Computed values

At the PET-OMAD-S+D3(BJ) (machine-learned potential) level, K4HgSb2 in #166 shows a G_VRH of 6.67 GPa, an isotropic Young's modulus in the Voigt–Reuss–Hill (VRH) scheme of 17.50 GPa, an elastic constant C11 of 26.09 GPa, an elastic constant C12 of 10.73 GPa, an elastic constant C13 of 7.31 GPa and an elastic constant C33 of 36.68 GPa.
According to PET-OMat-S (machine-learned potential), AgSn5 in #65 has a G_VRH of 8.83 GPa, an isotropic Young's modulus in the Voigt–Reuss–Hill (VRH) scheme of 25.02 GPa, a Poisson's ratio νH in the Hill approximation of 0.417, a longitudinal sound velocity vl (polycrystalline) of 2.897 km s⁻¹, a shear sound speed (polycrystalline) of 1.090 km s⁻¹ and an elastic Debye temperature θD of 124.1 K.
According to MACE-MPA-0 (machine-learned potential), SrYNO in #123 has a G_VRH of 82.93 GPa, an isotropic Young's modulus in the Voigt–Reuss–Hill (VRH) scheme of 198.9 GPa, an elastic constant C11 of 257.5 GPa, an elastic constant C12 of 69.73 GPa, an elastic constant C13 of 44.35 GPa and an elastic constant C33 of 180.3 GPa.
According to PET-OMAD-S (machine-learned potential), CGeSi4 in #156 has a G_VRH of 57.63 GPa, an isotropic Young's modulus in the Voigt–Reuss–Hill (VRH) scheme of 144.9 GPa, an elastic constant C11 of 170.1 GPa, an elastic constant C12 of 53.43 GPa, an elastic constant C13 of 55.46 GPa and an elastic constant C33 of 233.6 GPa.
According to MACE-MPA-0 (machine-learned potential), K2GeMoN4 in I-4 has a G_VRH of 18.28 GPa, an isotropic Young's modulus in the Voigt–Reuss–Hill (VRH) scheme of 49.15 GPa, an elastic constant C11 of 98.96 GPa, an elastic constant C12 of 21.75 GPa, an elastic constant C13 of 43.61 GPa and an elastic constant C33 of 61.33 GPa.
According to PET-OMAD-S+D3(BJ) (machine-learned potential), ZnSb2Te in #160 has a G_VRH of 22.44 GPa, an isotropic Young's modulus in the Voigt–Reuss–Hill (VRH) scheme of 57.32 GPa, an elastic constant C11 of 69.96 GPa, an elastic constant C12 of 31.35 GPa, an elastic constant C13 of 25.65 GPa and an elastic constant C33 of 81.46 GPa.
According to PBEsol, ZnAlInO4 in Imma has a G_VRH of 78.40 GPa, an isotropic Young's modulus in the Voigt–Reuss–Hill (VRH) scheme of 203.3 GPa, a Γ-point frequency of the computational cell's topmost phonon branch of 645.9 cm⁻¹, a ZnAl2O4–ZnIn2O4 mixing energy (Fd-3m endmembers as reference) of 64.92 meV/atom, a Poisson's ratio νH in the Hill approximation of 0.297 and a longitudinal sound velocity vl (polycrystalline) of 6.833 km s⁻¹.
At the PET-OMat-S (machine-learned potential) level, MgPb2Br5Cl in #8 shows a G_VRH of 4.39 GPa, an isotropic Young's modulus in the Voigt–Reuss–Hill (VRH) scheme of 10.79 GPa, a Poisson's ratio νH in the Hill approximation of 0.227, a longitudinal sound velocity vl (polycrystalline) of 1.613 km s⁻¹, a shear sound speed (polycrystalline) of 0.958 km s⁻¹ and an elastic Debye temperature θD of 97.82 K.
According to PET-MAD-S 1.6 (machine-learned potential), BaGeS2 in Pm has a G_VRH of 22.62 GPa, an isotropic Young's modulus in the Voigt–Reuss–Hill (VRH) scheme of 57.63 GPa, a Poisson's ratio νH in the Hill approximation of 0.274, a longitudinal sound velocity vl (polycrystalline) of 4.119 km s⁻¹, a shear sound speed (polycrystalline) of 2.299 km s⁻¹ and an elastic Debye temperature θD of 255.3 K.
At the PBEsol level, Fr2KYCl6 in #225 shows a G_VRH of 7.34 GPa, an isotropic Young's modulus in the Voigt–Reuss–Hill (VRH) scheme of 19.39 GPa, an elastic constant C11 of 43.20 GPa, an elastic constant C12 of 5.59 GPa and an elastic constant C44 of 3.43 GPa.
At the PBEsol level, BeZnGe2As4 in #121 shows a G_VRH of 45.07 GPa, an isotropic Young's modulus in the Voigt–Reuss–Hill (VRH) scheme of 111.9 GPa, an elastic constant C11 of 116.5 GPa, an elastic constant C12 of 49.04 GPa, an elastic constant C13 of 51.17 GPa and an elastic constant C33 of 112.2 GPa.
According to PET-MAD-S 1.6 (machine-learned potential), K2MgGeSe2S2 in #5 has a G_VRH of 15.36 GPa, an isotropic Young's modulus in the Voigt–Reuss–Hill (VRH) scheme of 38.48 GPa, a Γ-point frequency of the computational cell's topmost phonon branch of 373.5 cm⁻¹, a K2MgGeSe4–K2MgGeS4 mixing energy (I-42m endmembers as reference) of 4.842 meV/atom, a Poisson's ratio νH in the Hill approximation of 0.252 and a longitudinal sound velocity vl (polycrystalline) of 3.794 km s⁻¹.